r2SCAN+rVV10 predicts that H2SiCO in I212121 has a density of 2.03 g/cm³, a decomposition energy (negative if stable) of 50 meV atom⁻¹ and a cohesive energy of the solid of 5.07 eV atom⁻¹.
r2SCAN predicts that Re3Co intermetallic in P63/mmc has a density of 18.93 g/cm³, a decomposition energy (negative if stable) of -9 meV atom⁻¹, a cohesive energy of the solid of 6.85 eV atom⁻¹ and a DOS at the Fermi level of 0.68 per eV per atom.
r2SCAN predicts that NiPd2Si3 (nickel palladium silicide) in Pnma (non-spin-polarized) has a density of 7.10 g/cm³, a cohesive energy of the solid of 4.95 eV atom⁻¹ and a DOS at the Fermi level of 0.263 per eV per atom.
When InS (orthorhombic, Pnnm) is measured, the density is 5.2 g/cm³ (298 K). r2SCAN+rVV10 gives indium monosulfide in R3m a density of 4.63 g/cm³, a decomposition energy (negative if stable) of 14 meV atom⁻¹ and a cohesive energy of the solid of 3.54 eV atom⁻¹.
r2SCAN predicts that WMnB in Pnma has a density of 12.99 g/cm³, a decomposition energy (negative if stable) of 4 meV atom⁻¹, a cohesive energy of the solid of 6.15 eV atom⁻¹ and a DOS at the Fermi level of 0.30 per eV per atom.
PBEsol gives VW4Ge2Si in I4/mcm a density of 13.99 g/cm³, a decomposition energy (negative if stable) of 45 meV atom⁻¹ and a DOS at the Fermi level of 0.49 per eV per atom.
r2SCAN predicts that MgIn2Ge3O10 in Amm2 has a density of 5.08 g/cm³, a decomposition energy (negative if stable) of 103 meV atom⁻¹ and a cohesive energy of the solid of 4.78 eV atom⁻¹.
r2SCAN+rVV10 gives Cs2Bi2Ta2WO12 in C2/m a density of 7.40 g/cm³, a decomposition energy (negative if stable) of 75 meV atom⁻¹ and a cohesive energy of the solid of 5.84 eV atom⁻¹.